1. (001) RaBa12O6(O2)7 surface (space group I4/mmm, tetragonal): G₀W₀@r²SCAN, with the vacuum from r²SCAN IP (G0W0, most stable surface) 3.72 eV, electron affinity χ at the G_0W_0 level 0.08 eV
2. HgGa2Se2S2 (space group P-4m2): r²SCAN+rVV10 magnetic moment 0.00 μ_B/atom
3. La5RhTe4 (space group Pccm, orthorhombic), no spin: r²SCAN+rVV10 mean atomic volume 32.6 Å³/atom
4. TiTa2N3 (space group P-62m, hexagonal): DFT-PBEsol formation energy per atom -1.41 eV per atom
5. SmYGe2 (space group Pmn21, orthorhombic): DFT-PBEsol density 7.05 g/cc, energy above the convex hull of competing phases 3 meV/atom, total density of states (TDOS) at E_F 0.48 per eV per atom
6. NdGaO3 (space group R-3c): hybrid DFT (HSE06) (remark: 4f levels left out) calculated band-gap energy 5.71 eV [measured: NdGaO3 (Pnma): band gap = 3.8 eV (single crystal)]
7. FeAlN2 (space group I-42d, tetragonal): DFT (r2SCAN) compression modulus 192 GPa
8. Ni9Rh2O13 (space group C2/m, monoclinic): DFT (r2SCAN) max. atomic moment 1.60 μB, μ_0M 0.00 T, magnitude of the spin polarization at the Fermi level 0.00 %, FM stabilisation energy against the most favourable competing order -97 meV per magnetic atom